| Compound | Space group | System | Functional | Remark | Result |
|---|---|---|---|---|---|
| bixbyite In2O3 | Ia-3 | vacancy of In, charge +1, spin 1, on the In site with 6 O at a mean 2.19 Å, about C1 symmetry, nucleus: In with 6 O at 2.13 to 2.20 Å, 2.17 Å from the atom with the most spin | r2SCAN on HSE06 geometries | a lower, rearranged state exists; the state is in doubt | quadrupolar coupling constant CQ of ¹¹⁵In -111 MHz; integrated spin magnetization in the atom's Voronoi volume -0.004 electrons |
| InGaZnO4 | P2/m | Si on Ga's site next to a vacancy of In, Ga and Zn ordered in rows, charge -1, spin 1/2, on the In site with 6 O at a mean 2.19 Å, about C1 symmetry, nucleus: In with 6 O at 2.13 to 2.23 Å, 5.1 Å from the atom with the most spin | PBEsol on HSE06 geometries | the sign means little, as η is near 1 | quadrupolar coupling constant CQ of ¹¹⁵In -149 MHz |